Calculated properties

hafnon (HfSiO$_4$), Hf-site Mn, charge +1, spin 2, about Cs symmetry, nucleus: O with 1 Si at 1.64 Å, 1 Mn at 1.89 Å and 1 Hf at 2.19 Å, 1.89 Å from the atom with the most spin, mean of 2 alike; r²SCAN on HSE06 geometries (remark: the ground state is unsure; in a test radical the isotropic part was over 25% off the all-electron value); ¹⁷O hyperfine coupling (A$_{xx}$ + A$_{yy}$ + A$_{zz}$)/3: 0.23 MHz; A$_{dip}$(¹⁷O) (A∥ = A$_{iso}$ + 2A_dip): 2.80 MHz
α-Al$_2$O$_3$, complex of Al-site La and Cu at an interstitial site, charge +3, spin 1, about C1 symmetry, nucleus: O with 4 Al at 1.90 to 2.13 Å and 1 Cu at 1.92 Å, 1.92 Å from the atom with the most spin; DD-PBE0 on HSE06 geometries; ¹⁷O hyperfine coupling (A$_{xx}$ + A$_{yy}$ + A$_{zz}$)/3: -20.9 MHz; A$_{dip}$(¹⁷O) (A∥ = A$_{iso}$ + 2A_dip): -14.9 MHz; local spin population from Voronoi analysis: 0.154 electrons
m-ZrO$_2$, complex of O-site F and O-site F, charge +1, spin 1/2, on the O site with 3 Zr at a mean 2.09 Å and the O site with 3 Zr at a mean 2.09 Å, about C1 symmetry, nucleus: O with 4 Zr at 2.16 to 2.26 Å, 3.91 Å from the atom with the most spin; r²SCAN on HSE06 geometries (remark: in a test radical the isotropic part was over 25% off the all-electron value); ¹⁷O hyperfine coupling (A$_{xx}$ + A$_{yy}$ + A$_{zz}$)/3: -2.87 MHz; A$_{dip}$(¹⁷O) (A∥ = A$_{iso}$ + 2A_dip): -2.76 MHz
cubic Y$_2$O$_3$, Y-site Al, charge -1, spin 1/2, on the Y site with 6 O at a mean 2.28 Å, about C1 symmetry, nucleus: O with 4 Y at 2.21 to 2.37 Å, 2.37 Å from the atom with the most spin; HSE06; ¹⁷O hyperfine coupling (A$_{xx}$ + A$_{yy}$ + A$_{zz}$)/3: -16.0 MHz; A$_{dip}$(¹⁷O) (A∥ = A$_{iso}$ + 2A_dip): -2.77 MHz; ¹⁷O quadrupole coupling constant: -0.83 MHz; η$_Q$: 0.12; local spin population from Voronoi analysis: 0.056 electrons; l = 0 projected spin population in the atom's PAW sphere: 0.002 electrons
beta-Ga$_2$O$_3$ (C2/m), complex of O-site C and an O-site vacancy, charge -1, spin 1/2, on the O site with 3 Ga at a mean 1.91 Å and the O site with 4 Ga at a mean 2.01 Å, about Cs symmetry, nucleus: O with 4 Ga at 1.89 to 2.06 Å, 1.89 Å from the atom with the most spin; DD-PBE0 on HSE06 geometries (remark: this charge is never the stable one); ¹⁷O hyperfine coupling (A$_{xx}$ + A$_{yy}$ + A$_{zz}$)/3: -44.9 MHz; A$_{dip}$(¹⁷O) (A∥ = A$_{iso}$ + 2A_dip): -8.72 MHz; ¹⁷O quadrupole coupling constant: -2.09 MHz; local spin population from Voronoi analysis: 0.053 electrons
monoclinic HfO$_2$, O-site Se, charge +3, spin 1/2, on the O site with 3 Hf at a mean 2.08 Å, about C1 symmetry, nucleus: O with 4 Hf at 2.15 to 2.32 Å, 2.94 Å from the atom with the most spin; HSE06 (remark: this charge is never the stable one); ¹⁷O hyperfine coupling (A$_{xx}$ + A$_{yy}$ + A$_{zz}$)/3: -3.90 MHz; A$_{dip}$(¹⁷O) (A∥ = A$_{iso}$ + 2A_dip): -2.42 MHz; ¹⁷O quadrupole coupling constant: -0.81 MHz; η$_Q$: 0.44; local spin population from Voronoi analysis: 0.015 electrons; l = 0 projected spin population in the atom's PAW sphere: 0.001 electrons
ordered Hf$_{0.5}$Zr$_{0.5}$O$_2$ (Pc), complex of O-site C and Zr-site La, polar orthorhombic phase, Hf and Zr in alternate (001) planes, charge 0, spin 1/2, on the O site with 1 Hf and 2 Zr at a mean 2.11 Å, about C1 symmetry, nucleus: O with 2 Zr at 2.00 to 2.20 Å and 1 Hf at 2.10 Å, 2.85 Å from the atom with the most spin; PBEsol on HSE06 geometries; ¹⁷O hyperfine coupling (A$_{xx}$ + A$_{yy}$ + A$_{zz}$)/3: -8.44 MHz; A$_{dip}$(¹⁷O) (A∥ = A$_{iso}$ + 2A_dip): -3.53 MHz; ¹⁷O quadrupole coupling constant: 0.90 MHz; local spin population from Voronoi analysis: 0.029 electrons
ZrSiO4 (I41/amd), La on Zr's site, charge 0, spin 1/2, about C1 symmetry, nucleus: O with 1 Si at 1.59 Å, 1 Zr at 2.13 Å and 1 La at 2.46 Å, 2.43 Å from the atom with the most spin; r²SCAN on HSE06 geometries (remark: the defect's images may have set the spin's place; in a test radical the isotropic part was over 25% off the all-electron value); ¹⁷O hyperfine coupling (A$_{xx}$ + A$_{yy}$ + A$_{zz}$)/3: -10.3 MHz; A$_{dip}$(¹⁷O) (A∥ = A$_{iso}$ + 2A_dip): -18.0 MHz
hexagonal La$_2$O$_3$ (P$\bar{3}$m1), complex of O-site N and O-site N, charge +3, spin 1/2, on the O site with 4 La at a mean 2.39 Å and the O site with 4 La at a mean 2.39 Å, about Ci symmetry, nucleus: O with 6 La at 2.55 to 2.92 Å, 3.29 Å from the atom with the most spin, mean of 4 alike; HSE06; ¹⁷O hyperfine coupling (A$_{xx}$ + A$_{yy}$ + A$_{zz}$)/3: -1.59 MHz; A$_{dip}$(¹⁷O) (A∥ = A$_{iso}$ + 2A_dip): -1.43 MHz; ¹⁷O quadrupole coupling constant: -0.91 MHz; η$_Q$: 0.46; local spin population from Voronoi analysis: 0.009 electrons; p-orbital spin population in the atom's PAW sphere: 0.006 electrons
α-quartz SiO2 (P3221), Hf on Si's site next to interstitial Na, charge 0, spin 1/2, about C1 symmetry, nucleus: O with 1 Si at 1.58 Å, 1 Hf at 2.01 Å and 1 Na at 2.12 Å, 2.01 Å from the atom with the most spin; r²SCAN on HSE06 geometries (remark: this charge is never the stable one; in a test radical the isotropic part was over 25% off the all-electron value); ¹⁷O hyperfine coupling (A$_{xx}$ + A$_{yy}$ + A$_{zz}$)/3: -44.5 MHz; A$_{dip}$(¹⁷O) (A∥ = A$_{iso}$ + 2A_dip): -2.67 MHz
rutile TiO2 (P42/mnm), W on Ti's site, charge 0, spin 1, about Cs symmetry, nucleus: O with 2 Ti at 1.96 to 2.02 Å and 1 W at 1.98 Å, 3.47 Å from the atom with the most spin, mean of 2 alike; HSE06; ¹⁷O hyperfine coupling (A$_{xx}$ + A$_{yy}$ + A$_{zz}$)/3: 0.93 MHz; A$_{dip}$(¹⁷O) (A∥ = A$_{iso}$ + 2A_dip): -3.31 MHz; ¹⁷O quadrupole coupling constant: -1.73 MHz; η$_Q$: 0.89; local spin population from Voronoi analysis: 0.047 electrons; p-orbital spin population in the atom's PAW sphere: 0.013 electrons